Calculations on aqueous-phase [Mn(C3H4N2)(H2O)5]2+ (octahedral, sextet, ligand bound by 1 ring N, protonated at ring N; ligand, in any protonation state: imidazole) with B3LYP-D4/C-PCM with 12 explicit outer waters yield a mean Mn–N_ring bond distance of 2.195 Å, a mean Mn–O(H2O) bond length of 2.244 Å, a nHB donated to outer-shell waters of 9 and a number of hydrogen bonds accepted from outer-sphere water molecules of 3.
With hybrid DFT (HSE06), we obtain for a molybdenum dopant on a zirconium site in monoclinic zirconium dioxide (total magnetization (μB): 2 for q = 0, 3 for q = -1) (remark: such values missed their lab check) a Franck–Condon energy EFC in final charge state 0, from the ground-state geometry of initial charge state -1 of 1.28 eV, a HR factor, q = 0, starting at the q = -1 geometry of 30, a ħω_eff, charge state q = 0, along the 0/-1 configuration coordinate of 38 meV, a Franck–Condon energy EFC in final charge state -1, from the ground-state geometry of initial charge state 0 of 1.38 eV, a HR factor, q = -1, starting at the q = 0 geometry of 40 and a ħω_eff, charge state q = -1, along the 0/-1 configuration coordinate of 30 meV.
With LAK, we obtain for a Ti vacancy in a stack of monoclinic HfO2(001) between Ti3AlC(001) electrodes (4.1 Å inside the electrode from interface 1, at a site bonded to 4 Al + 2 C, 7.5×10¹³ per cm²) (remark: one site in one model; far spins add noise; not checked against measurements) a formation energy at the electrode's Fermi level (against hcp Ti) of 2.98 eV.
Calculations on a Zn atom (bonded to 4 O; 2.85 Å from the defect) at interstitial H (charge -1; as H on metal; nearest metals In at 1.8 Å, Ga at 1.8 Å, Zn at 2.8 Å, Ga at 3.0 Å and In at 3.1 Å) in amorphous indium gallium zinc oxide with an atomic ratio of In:Ga:Zn = 2:3:1 with HSE06 on r2SCAN geometries (remark: such values missed their lab check; a learned potential made the glass; usually not the lowest form at this charge) yield a nuclear quadrupole coupling constant C_Q of ⁶⁷Zn of -28.7 MHz.
Calculations on interstitial iron in indium gallium zinc oxide (ZnInGaO4) (R3m) with DD-RSH-CAM (remark: this charge state isn't settled) yield a closest iron–oxygen distance, charge state +2 of 2.01 Å.
With transition-state theory on HSE06-D3(BJ)//r2SCAN+rVV10, we obtain for the reaction Hacac → C5H8O2* (in which the surface's Si-Si bond parts; Hacac = acetylacetone (enol)) on Si(100)-(2×1):H with one H per dimer atom (supercell area 1.18 nm², p_gas = 10 Pa) (remark: r2SCAN+rVV10 missed its lab check on sticking probabilities; the product can fall back, so it assumes a further step that takes 1 s; with estimated vibrations) a lg(r_net / s⁻¹) per site, competing pathways excluded, T = 150 °C of -14.4, a lg(r_net / s⁻¹) per site, competing pathways excluded, T = 250 °C of -11.8, a lg(r_net / s⁻¹) per site, competing pathways excluded, T = 350 °C of -10.0 and a lg(r_net / s⁻¹) per site, competing pathways excluded, T = 450 °C of -9.2.
With ωB97M-V//ωB97X-D3(BJ), we obtain for the gas-phase dissociation GaMe(NEt2) → GaMe + NEt2 (remark: not checked against measurements) a 0 K bond dissociation energy of 1.42 eV.
Calculations on (Mg, Zr)-codoped w-AlN with Mg on 8.33% and Zr on 8.33% of cation sites ((0001) film, equibiaxial strain +2%, one SQS realization (Al40Mg4Zr4N48), single polarization domain) with r2SCAN+rVV10 (remark: this method missed its lab check) yield an effective piezoelectric coefficient d33,f of a clamped film along the film normal of 9.89 pm/V.
With scalar-relativistic LDA, we obtain for the arsenic–niobium neutral-atom pair in isolation (b = 0 trajectory on the lowest electronic state found, as a function of relative translational energy) (remark: not checked against measurements) a distance of closest approach r0 at E = 1000 eV of 0.618 Å and a distance of closest approach r0 at E = 3000 eV of 0.4425 Å.
Calculations on Rh2Si (Pnma) (off-stoichiometric, +0.2 at.% Si) with r2SCAN + dilute-defect thermodynamics (remark: this method missed its lab check on diffusion in compounds; a lower path may exist) yield an apparent activation energy of b-axis diffusion at 300 °C, Si vacancy mechanism, formation plus migration of 6.17 eV, an effective activation energy for diffusion along b via the Rh antisite-vacancy pair at 300 °C (formation + migration) of 9.78 eV and an effective Ea of diffusion by the divacancy mechanism at 300 °C, b direction, sum of formation and migration energies of 4.72 eV.
With B2GP-PLYP-D3(BJ)//ωB97X-D3(BJ), we obtain for Cl atom loss from gaseous La(SiH3)Cl2 to form La(SiH3)Cl (remark: not checked against measurements) a 0 K bond dissociation energy of 5.22 eV.
Calculations on brittle cleavage on a (111) plane containing an interstitial hydrogen layer in germanium (Ge) (Fd-3m) (2 H per primitive in-plane unit cell (planar density 14.31 × 10¹⁴ cm⁻²), electrically neutral cell, fracture plane between layers originally 2.46 Å apart) with DFT (r2SCAN) (remark: the guests by themselves already part the crystal) yield an energy per unit area to pull the two half-crystals rigidly apart by 0.25 Å of -0.007 J m⁻², an energy per unit area to pull the two half-crystals rigidly apart by 0.45 Å of -0.007 J m⁻², an energy per unit area to pull the two half-crystals rigidly apart by 0.65 Å of -0.007 J m⁻², an energy per unit area to pull the two half-crystals rigidly apart by 0.9 Å of -0.005 J m⁻², an energy per unit area to pull the two half-crystals rigidly apart by 1.08 Å of -0.004 J m⁻² and an energy per unit area to pull the two half-crystals rigidly apart by 1.4 Å of -0.003 J m⁻².
Calculations on the reaction [C2H3O2]* + MoCp2H2 → H* + [C2H3O2]MoH(C5H5)2* (MoCp2H2 = bis(cyclopentadienyl)dihydridomolybdenum) at a full inhibitor layer of acetic acid (bound by AcOH → C2H3O2* + ½ H2; 7.4 per nm²) on clean W(110) surface (supercell area 1.48 nm², p_gas = 10 Pa) with transition-state theory on optB88-vdW//r2SCAN+rVV10 (remark: not checked against measurements; from a constrained structure, not a true saddle; with estimated vibrations) yield a log10 of the first-order rate constant for reaction of the adsorbed species, in s⁻¹, at 250 °C of -73.5.
With scalar-relativistic ωB97M-V, we obtain for the copper–cadmium neutral-atom pair in isolation (lowest electronic state found, relative to the separated-atom limit) (remark: not checked against measurements) an interaction potential at an internuclear distance of 0.7 Å of 632.2 eV, an interaction potential at an internuclear distance of 0.8 Å of 385.0 eV, an interaction potential at an internuclear distance of 0.9 Å of 242.8 eV, an interaction potential at an internuclear distance of 1 Å of 155.5 eV, an interaction potential at an internuclear distance of 1.1 Å of 100.4 eV and an interaction potential at an internuclear distance of 1.2 Å of 64.33 eV.
Calculations on gaseous CoS2 (name: cobalt disulfide) with binary-encounter-Bethe (BEB) theory on Hartree-Fock orbitals with an ωB97M-V threshold (remark: not checked against measurements; Hartree-Fock's electronic state may differ from DFT's; a ground state's spin is unsure) yield a total electron-impact ionization cross section Q_ion(70 eV) of 10.3 Å², a total electron-impact ionization cross section Q_ion(100 eV) of 9.71 Å², a total electron-impact ionization cross section Q_ion(200 eV) of 7.57 Å², a total electron-impact ionization cross section Q_ion(500 eV) of 4.50 Å² and a total electron-impact ionization cross section Q_ion(1000 eV) of 2.76 Å².
With r2SCAN+rVV10//rev-vdW-DF2, we obtain for the reaction Co(CH2CHCH2)(CO)3* → Co(CH2CHCH2)(CO)2* + CO* on Co/Si-terminated CoSi(100) precovered with 3.8 CO per nm² (1.56 nm² surface supercell) (remark: the same calculation in rev-vdW-DF2 missed its lab check on clean surfaces' barriers; the barrier may be too high, as the path starts above the reactants' lowest state; an earlier saddle may be higher; the slab's lower magnetic state isn't used; the clean surface's value is doubtful; the clean surface's cell may differ in width) an ETS(covered) − ETS(clean), both relative to the gas phase of 0.05 eV.
Calculations on Rh(CH2CHCH2)3 on H-precovered Rh(111) (5.1 H/nm²) (1.57 nm² surface supercell) with RPBE//rev-vdW-DF2 (remark: the same calculation in rev-vdW-DF2 missed its lab check on clean surfaces; it may split as it lands) yield a change in E_ads with respect to the pristine surface (positive = less strongly bound) of 0.04 eV.
Calculations on the surface dissociation step N(CH3)3* + * → CH3N(CH2)CH3* + H* on Al/Ni-terminated NiAl(110) with RPBE//rev-vdW-DF2 yield a reaction barrier measured from the adsorbed reactant of 1.51 eV and an ETS − E(gas-phase reactant) of 1.36 eV.
With TASK on r2SCAN geometries, we obtain for 1.56 at.% Sb-substituted Si (Fd-3m, impurity density 7.7×10²⁰ cm⁻³) (periodic neutral impurities, r2SCAN lattice of the undoped host, spin-orbit coupling neglected) (remark: not checked against measurements) a rigid-band EF − E_CBM of the pure host at equal electron concentration of 0.247 eV and a rigid-band DOS at EF of the host at the same n-type carrier concentration of 5.8e+21 per eV per cm³.
With TASK on r2SCAN geometries, we obtain for S-substituted InAs (F-43m, 3.7% S occupancy on the As site, 6.6×10²⁰ cm⁻³) (without spin-orbit coupling, r2SCAN+rVV10 cell size and shape kept as before doping, periodically spaced neutral dopants) (remark: the same calculation in HSE06 missed its lab check) a calculated band gap change of the undoped host at the same electron concentration in a jellium background of -0.023 eV.
Calculations on the Cl⁻ + BFCl⁺ ion-pair channel of gas-phase BFCl2 under electron impact with ωB97M-V//ωB97X-D3(BJ) (remark: not checked against measurements) yield a 0 K thermochemical threshold energy of 9.39 eV.
With hybrid DFT (HSE06), we obtain for interstitial sodium in wurtzite aluminum nitride a closest sodium–nitrogen distance, charge state +1 of 2.10 Å.
With PBEsol on r2SCAN+rVV10 geometries, we obtain for N in place of O at the 180° domain wall on (010) in polar orthorhombic (Pca21) HfO2 (with the tetragonal pattern kept and the polar layers in register, at -1% biaxial strain across the polar axis, charge -1, defect at (0.25, 0.25, 0.25) of the non-polar parent's cell, 4-fold O site, one defect per 53 Å² of wall) (remark: not checked against measurements; uncorrected for its images' field, which can attract the wall) an energy of attraction between the defect and the domain wall (negative if they repel) of 0.005 eV and an absolute value of the defect energy difference between the two domains of 0.001 eV.
Calculations on an iron dopant on a titanium site in titanium nitride (TiN) (Fm-3m) with DFT (r2SCAN) yield a net Bader charge of iron of 1.24 e, a Fe site moment, m(Fe) of 3.27 Bohr magnetons, a relaxation volume of -0.2 Å^3 and a minimum Fe-N distance of 2.15 Å.
Calculations on an F atom (bonded to Si of the surface; one of 2 alike) of reacted F2 (split into 2 × F (on Si)) on H:Si0.5Ge0.5(100)-(2×1) with both atoms of every dimer singly H-terminated (adsorbed at an areal density of 0.82/nm²) with r2SCAN ΔSCF on r2SCAN+rVV10 geometries (remark: one random arrangement of the alloy; other products may be lower) yield an EB(F 1s) (adsorbate-free surface E_vac = 0, calibrated to one experimental line) of 690.72 eV.
With transition-state theory on r2SCAN+rVV10 (no better than guessing on published processes), we obtain for the initial uptake of HfCl4 after the inhibitor butanal (100 Pa; a layer with a one-molecule gap in each cell wherever it stays) on amorphous Si3N4 with 4.3 NH2/nm² and 4.3 NH/nm² vs amorphous SiO2 with 4.1 OH/nm² (precursor pressure at the surface 10 Pa) (remark: this method missed its lab check on sticking probabilities; first steps on ideal surfaces, not a film's selectivity; one patch of a glass that a learned potential made; the slab has a lower form; this approach missed its lab check on selectivity) a log10 of the uptake rate ratio of Si3N4 to SiO2 at 150 °C of 0.0, a log10 of the uptake rate ratio of Si3N4 to SiO2 at 250 °C of 0.0 and a log10 of the uptake rate ratio of Si3N4 to SiO2 at 350 °C of 0.0.
With DFT (PBEsol), we obtain for the band of the torsion of OH bonded to Si (one mode per cell) at the reacting site after the step O-H* + O-Hf(C5H5)(NMe2)2* → (O)2Hf(C5H5)(NMe2)* + HNMe2 (earlier: HfCp(NMe2)3 binds at O-H and loses NMe2 as HNMe2) on amorphous SiO2 with 4.1 OH/nm² (1.5 nm² supercell) (remark: not checked against measurements; one small patch, and a learned potential made the glass; the product may have lower forms) an out-of-plane IR intensity per cell of 6.2 km/mol.
With PBE0-D3(BJ)//ωB97X-D3(BJ), we obtain for the gas-phase dissociative ionization e⁻ + SbH2Et → SbHEt⁺ + H + 2 e⁻ (remark: not checked against measurements) a 0 K thermochemical threshold energy of 10.43 eV.
Calculations on an O atom (bonded to 1 Ga and 2 Zn; 2.89 Å from the defect) at interstitial H (charge -1; as a hydroxyl; nearest metals Zn at 2.3 Å, Ga at 2.5 Å, Zn at 2.6 Å, In at 2.8 Å and Zn at 2.9 Å) in amorphous indium gallium zinc oxide with an atomic ratio of In:Ga:Zn = 4:2:3 with LAK on r2SCAN geometries (remark: such values missed their lab check; a learned potential made the glass; it may ionize in a larger cell; metals trap two of the electrons, and in HSE06 such forms are almost never as stable as charge +1; includes a lasting rearrangement of the glass; the sign means little, as η is near 1) yield a ¹⁷O quadrupole coupling constant (C_Q) of 4.16 MHz.
Calculations on the aqueous cleavage of the Si-H bond of Si-H at a corner of a ten-atom cage cut from silicon and capped with H, as on a (111) face (a cluster model of silicon) by F⁻ (3 further explicit waters, etchant at 1 mol/L, associative path) with ωB97M-V/SMD//B3LYP-D4 (remark: this method missed its lab check) yield an electronic complexation energy (reactant complex minus separated reactants) of -25.9 kJ mol⁻¹, an electronic energy ΔE of the first TS (formation of the silicon-fluorine bond) with the isolated reactants as zero of -12.5 kJ mol⁻¹, an electronic energy of intermediate 1 (adduct) referenced to the infinitely separated reactants of -17.1 kJ mol⁻¹, a ΔE(TS2, Si–H cleavage) relative to separated reactants of 86.9 kJ mol⁻¹, a ΔEel(separated reactants → IM2, bond broken and new group on the central atom) of 72.4 kJ mol⁻¹ and a ΔE_elec of the third TS (2 H transfers) relative to the isolated reactants of 86.0 kJ mol⁻¹.
Calculations on a germanium dopant on a nitrogen site in α-gallium nitride (total magnetization (μB): 1 for q = 0, 0 for q = -1) with HISS yield a generalized coordinate change ΔQ, charge states 0/-1 of 1.55 amu^½ Å and a largest shift in atomic position between the relaxed 0 and -1 charge states of 0.08 Å.
With binary-encounter-Bethe (BEB) theory on Hartree-Fock orbitals with an ωB97M-V threshold, we obtain for gaseous MoH2F (name: fluorodihydridomolybdenum) (remark: not checked against measurements; Hartree-Fock's electronic state may differ from DFT's) a total electron-impact ionization cross section Q_ion(70 eV) of 6.48 Å², a total electron-impact ionization cross section Q_ion(100 eV) of 6.45 Å², a total electron-impact ionization cross section Q_ion(200 eV) of 5.36 Å², a total electron-impact ionization cross section Q_ion(500 eV) of 3.29 Å² and a total electron-impact ionization cross section Q_ion(1000 eV) of 2.04 Å².